DFT results

DFT-r2SCAN predicts that Cd3Zn3S2Te4 [Cm] (+1.5% biaxial strain in the (001) plane) (remark: without LO-TO splitting) has a highest phonon wavenumber at q = 0 (without LO–TO splitting) of 269 1/cm.

DFT-PBEsol gives Sn3SiGe4 [#25] (under 1.5 GPa pressure) (remark: without LO-TO splitting) a highest phonon wavenumber at q = 0 (without LO–TO splitting) of 352 1/cm.

DFT-PBEsol gives YZnP [P-6m2] (remark: without LO-TO splitting) a highest phonon wavenumber at q = 0 (without LO–TO splitting) of 342 1/cm.

MACE-MPA-0 (machine-learned potential) predicts that NiAu2Cu [#47] (remark: without LO-TO splitting) has a highest phonon wavenumber at q = 0 (without LO–TO splitting) of 191 1/cm.

DFT-r2SCAN gives GaPSSe3 [#1] ((001) in-plane biaxial strain of +1.5%) (remark: without LO-TO splitting) a highest phonon wavenumber at q = 0 (without LO–TO splitting) of 507 1/cm.

DFT-r2SCAN gives Ta2VMoGa2 [#115] (remark: without LO-TO splitting) a highest phonon wavenumber at q = 0 (without LO–TO splitting) of 303 1/cm.

DFT-r2SCAN predicts that TiHf2O6 [#162] (remark: without LO-TO splitting) has a highest phonon wavenumber at q = 0 (without LO–TO splitting) of 745 1/cm.

DFT-HSE06 gives In3Al2P3As2 [#160] (remark: without LO-TO splitting) a highest phonon wavenumber at q = 0 (without LO–TO splitting) of 441 1/cm.

DFT-r2SCAN predicts that Fr2NaGaCl5F [#107] (sheared by +1.8% between the [110] and [001] axes) (remark: without LO-TO splitting) has a highest phonon wavenumber at q = 0 (without LO–TO splitting) of 451 1/cm.

DFT-PBEsol gives BaIr3B2 [P6/mmm] (remark: without LO-TO splitting) a highest phonon wavenumber at q = 0 (without LO–TO splitting) of 631 1/cm.

DFT-r2SCAN gives CsCl-type AuZn (remark: without LO-TO splitting) a highest phonon wavenumber at q = 0 (without LO–TO splitting) of 136 1/cm.

DFT-r2SCAN predicts that SrBa2Br5Cl [#8] (remark: without LO-TO splitting) has a highest phonon wavenumber at q = 0 (without LO–TO splitting) of 143 1/cm.

DFT-PBEsol predicts that In3GaTeS3 [#6] ((001) in-plane biaxial strain of +0.5%) (remark: without LO-TO splitting) has a highest phonon wavenumber at q = 0 (without LO–TO splitting) of 324 1/cm.

DFT-PBEsol predicts that Mg2CdSe2Te [#36] (under uniaxial strain of -3% in the [100] direction, other dimensions fixed) (remark: without LO-TO splitting) has a highest phonon wavenumber at q = 0 (without LO–TO splitting) of 298 1/cm.

HSE03 predicts that Hf4N [Pm-3m] (remark: without LO-TO splitting) has a highest phonon wavenumber at q = 0 (without LO–TO splitting) of 480 1/cm.

PET-OMat-S+D3(BJ) (machine-learned potential) gives BiMoN3 [#26] (remark: without LO-TO splitting) a highest phonon wavenumber at q = 0 (without LO–TO splitting) of 932 1/cm.